monoclinic Hf₂TiMoSi₄ (Pm, no. 6), substitutional Al impurity at the Si site (site 4 of 4), on 1 of 16 sublattice sites
functional: PBE
electronic density of states near the Fermi level (within about 0.4 eV): 0.534 states/eV per atom

monoclinic InScO₃ (C2/m, no. 12), (001) surface plane, film 19.7 angstroms in thickness
functional: PBEsol
E_surf: 0.81 J m⁻²

monoclinic Ba₂Ni₅Ge₄ (C2/m, no. 12)
functional: WC
electronic density of states near the Fermi level (within about 0.4 eV): 0.592 states/eV per atom

YGaN2 (P-4m2), neutral Y interstitial, 32-atom cell, from the pure elements
functional: MACE-MPA-0+D3(BJ) (machine-learned potential)
formation energy E_f: -0.99 eV

La2Pd3PtGa3Al3 (P3m1)
functional: PET-MAD-S 1.6 (machine-learned potential)
enthalpy of formation: -0.90 eV atom⁻¹

orthorhombic diniobium carbide (Nb₂C) (Pnma, no. 62)
functional: PBEsol
enthalpy of formation: -0.58 eV atom⁻¹
experiment: Nb2C (phase not stated): formation enthalpy = -190 kJ/mol, or -0.65641 eV/atom (298 K)

monoclinic ordered Ga₂Se₁.₅Te₁.₅ (Cm, no. 8)
functional: PBE+D3(BJ)
mean atomic volume: 24.4 A^3/atom

L10 AuAg (P4/mmm, no. 123), (110) surface plane, film 4.1 angstroms in thickness
functional: PBE
⟨d_NN⟩: 2.885 Å
vertical distance between the film's topmost and bottommost nuclei: 2.067 Å

rhombohedral AlBNAs (R3m, no. 160), (112̄0) surface plane, film 8.1 angstroms in thickness
functional: PBEsol
E_surf: 1.21 J m⁻²

monoclinic TaW₃N₄ (C2, no. 5), neutral N vacancy (next to 1 Ta and 5 W), 24-site supercell
functional: PBE
average displacement of first-nearest-neighbor atoms away from the defect site: -0.015 Å
largest host-atom relaxation distance: 0.086 Å

tetragonal Ba₂CaMoO₆ (I4/m, no. 87), neutral Ba vacancy, 30-site supercell
functional: PBE
total spin magnetic moment of the cell: 2 μ_B
maximum site-projected spin moment: 0.421 μ_B

cubic Au₃Cd (Pm3̄m, no. 221), (111) surface plane, film 4.9 angstroms in thickness
functional: PBE
⟨d_NN⟩: 2.949 Å
shortest interatomic contact: 2.941 Å

monoclinic ordered Ge₁.₅Si₁.₅N₄ (Cc, no. 9)
functional: PBE
a: 8.079 Å
b lattice parameter: 13.98 Å
lattice constant c: 5.846 Å
β (conventional cell): 90.67 degrees

Bi2SeS2 (Pm), sheet, 2 layers
functional: SevenNet-l3i5+D3(BJ) (machine-learned potential)
cleaving energy: 0.35 J m⁻²

hexagonal MgYGa (P6̄2m, no. 189), (101̄0) surface plane, film 6.2 angstroms in thickness
functional: r2SCAN
remark: doubtful: it includes the strain energy of another functional's geometry
E_surf: 1.46 J m⁻²

monoclinic Zn₄SnGe₃O₁₂ (Cm, no. 8)
functional: MACE-MPA-0 (machine-learned potential)
maximum zone-centre phonon frequency ω_max of the modelled cell: 861.7 cm⁻¹